Computed values

| compound | symmetry | method | remark | bulk over shear modulus | longitudinal sound speed [km/s] | transverse sound speed [km/s] | mean sound speed [km/s] | Debye temperature [K] | minimum lattice thermal conductivity [W/(m K)] |
|---|---|---|---|---|---|---|---|---|---|
| CuMnGaS4 | P4_122 | r²SCAN | - | 1.99 | 5.94 | 3.26 | 3.64 | 418 | 1.0 |
| Li13P4N10Cl3 | Fm-3m | r²SCAN | - | 1.76 | 7.44 | 4.23 | 4.70 | 628 | 1.8 |
| Ac2O2Te | I4/mmm | r²SCAN | - | 1.95 | 3.65 | 2.01 | 2.24 | 229 | 0.50 |
| Na2PtBr6 (disodium hexabromoplatinate) | R-3 | r²SCAN+rVV10 | - | 1.85 | 2.47 | 1.38 | 1.54 | 152 | 0.32 |
| Y2In3Sn3 | Pmmm | r²SCAN | metallic, and in good metals electrons carry most of the heat | 3.23 | 3.49 | 1.63 | 1.84 | 186 | 0.44 |
| Mg2TiTa2N6 | C2/m | r²SCAN | - | 1.72 | 6.67 | 3.82 | 4.24 | 565 | 1.6 |
| C10H9AgF3N3O3S | P-1 | r²SCAN+rVV10 | - | 3.09 | 3.30 | 1.57 | 1.76 | 237 | 0.73 |
| Mg2InGa6 | Immm | r²SCAN | metallic, and in good metals electrons carry most of the heat | 2.22 | 4.05 | 2.15 | 2.40 | 264 | 0.63 |
| MnScInTe3 | Cmcm | r²SCAN+rVV10 | - | 2.11 | 2.88 | 1.55 | 1.74 | 168 | 0.35 |
| AgPS3 | C2/m | r²SCAN | - | 2.06 | 2.79 | 1.51 | 1.69 | 179 | 0.41 |
| CuCd(SeO3)2 | P2_1/c | r²SCAN | - | 2.41 | 3.62 | 1.87 | 2.09 | 257 | 0.69 |
| MoNi4Pd | F-43m | r²SCAN | metallic, and in good metals electrons carry most of the heat | 2.04 | 6.24 | 3.39 | 3.78 | 494 | 1.4 |
| Sc3RhGa5 | P-62m | r²SCAN | metallic, and in good metals electrons carry most of the heat | 1.56 | 5.65 | 3.32 | 3.68 | 424 | 1.0 |
| Ba3Rh4Sn4 | I-43m | r²SCAN | metallic, and in good metals electrons carry most of the heat | 2.27 | 3.98 | 2.10 | 2.34 | 237 | 0.52 |
| Li2ZnGeS4 | Pna21 | r²SCAN | - | 2.08 | 5.07 | 2.74 | 3.06 | 336 | 0.80 |
| ordered W0.5Mo0.5TeS | P-6m2 | r²SCAN+rVV10 | - | 1.44 | 3.55 | 2.13 | 2.36 | 252 | 0.56 |
| GeSe (germanium(II) selenide) | R-3m | r²SCAN+rVV10 | - | 1.50 | 3.41 | 2.03 | 2.25 | 233 | 0.50 |
| La3NiInS7 | P63 | r²SCAN | - | 2.00 | 4.40 | 2.41 | 2.69 | 279 | 0.62 |
| La2In5Ga | Amm2 | r²SCAN | metallic, and in good metals electrons carry most of the heat | 1.94 | 3.64 | 2.02 | 2.25 | 225 | 0.48 |
| Mn3GeC | Pm-3m | r²SCAN | metallic, and in good metals electrons carry most of the heat | 1.61 | 5.29 | 3.08 | 3.42 | 436 | 1.2 |
| Y2MoRu3 | R-3m | r²SCAN | metallic, and in good metals electrons carry most of the heat | 3.48 | 5.10 | 2.32 | 2.62 | 296 | 0.78 |
| Na2SnF6 | P42/mnm | r²SCAN | - | 2.32 | 4.23 | 2.21 | 2.48 | 304 | 0.82 |
| Ag2BiS3 | P-1 | r²SCAN | metallic, and in good metals electrons carry most of the heat | 2.50 | 3.09 | 1.58 | 1.77 | 190 | 0.45 |
| MnSb2N4H8S4 | C2/c | r²SCAN+rVV10 | - | 1.89 | 3.97 | 2.21 | 2.46 | 311 | 0.84 |
| CaY2Au3In3 | Amm2 | r²SCAN | metallic, and in good metals electrons carry most of the heat | 2.08 | 3.82 | 2.07 | 2.31 | 242 | 0.55 |
| Fe2N (diiron nitride) | P-1 | r²SCAN | metallic, and in good metals electrons carry most of the heat | 2.18 | 6.34 | 3.38 | 3.78 | 518 | 1.5 |
| SrMn(BO3)2 | R-3 | r²SCAN+U | - | 2.15 | 7.15 | 3.83 | 4.28 | 575 | 1.7 |
| La2GeSb | Cmcm | r²SCAN+rVV10 | metallic, and in good metals electrons carry most of the heat | 1.82 | 4.02 | 2.27 | 2.52 | 238 | 0.48 |
| PdSnS4 | C2/m | r²SCAN+rVV10 | - | 1.66 | 4.15 | 2.40 | 2.66 | 289 | 0.66 |
| Zr4PdAg | P4/mmm | r²SCAN | metallic, and in good metals electrons carry most of the heat | 2.60 | 4.80 | 2.42 | 2.71 | 294 | 0.71 |
| double perovskite Sr2LuRuO6 | - | r²SCAN | - | 1.99 | 6.19 | 3.40 | 3.79 | 475 | 1.3 |
| TaNi5 | Cmmm | r²SCAN | metallic, and in good metals electrons carry most of the heat | 2.38 | 5.65 | 2.93 | 3.28 | 433 | 1.3 |